{"formula": "the gas-phase protolysis WOF4 + PH3 → WO(PH2)F3 + HF", "xc": "ωB97X-D3(BJ)", "distance between the W and F atoms of the reacting bond in the first reactant [Å]": 1.85, "Mayer bond order of the first reactant's reacting tungsten–fluorine bond": 1.02, "Hirshfeld charge of W in the first reactant [e]": 1.01, "r(H-P) for the reacting bond of reactant 2 [Å]": 1.42, "H-P Mayer BO (reacting bond, reactant 2)": 0.98}
{"formula": "the reactant complex of the gas-phase protolysis WOF4 + HN(CH3)2 → WO(N(CH3)2)F3 + HF", "case": "singlet", "xc": "ωB97X-D3(BJ)", "W-F bond length (bond that breaks during the reaction) [Å]": 1.87, "W-F MBO (bond broken on reaction)": 0.96, "H-N bond length (bond that breaks during the reaction) [Å]": 1.02, "H-N MBO (bond broken on reaction)": 0.95, "r_W–N (bond formed during the reaction) [Å]": 2.41, "W-N MBO (bond formed on reaction)": 0.31}